[r²SCAN+rVV10] a-SiO2 with a surface OH coverage of 4.1 per nm², tetraisopropoxohafnium adsorbed on a full inhibitor layer of (dimethylamino)trimethylsilane (bound by SiMe3(NMe2) + H* → SiC3H9* + C2H7N; 2.8 per nm²), slab cell with a surface area of 1.45 nm² (remark: not checked against measurements; one patch of a glass that a learned potential made; the slab has a lower form): adsorption energy of the intact molecule, negative when bound = -0.83 eV
[r²SCAN+rVV10] bare tungsten(110), Mo(CO)6 adsorbed on a full inhibitor layer of benzenethiol (bound by PhSH → C6H5* + S* + ½ H2; 2.0 per nm²), less one molecule per cell,, slab cell with a surface area of 1.48 nm² (remark: not checked against measurements): adsorption energy of the intact molecule, negative when bound = -0.64 eV
[r²SCAN+rVV10] non-crystalline Si3N4 with 4.3 surface NH2 and 4.3 surface NH per square nanometer, H2 adsorbed on a full inhibitor layer of benzenethiol (bound by PhSH + NH2* → C6H5S* + NH3; 3.4 per nm²), slab cell with a surface area of 1.16 nm² (remark: this method missed its lab check on layers' densities and losses; one patch of a glass that a learned potential made; the slab has a lower form): adsorption energy of the intact molecule, negative when bound = -0.06 eV
[r²SCAN+rVV10] Ru(0001) with O adatoms occupying 25% of the hcp hollow sites in a (2×2) array, butanethiol adsorbed, slab cell with a surface area of 1.01 nm² (remark: not checked against measurements): adsorption energy of the intact molecule, negative when bound = -1.90 eV